Calculated properties

With PET-OMAD-S (machine-learned potential), we obtain for HfAgCuIn [F-43m, cubic] (remark: without LO-TO splitting) a top zone-centre optical mode of 155 1/cm.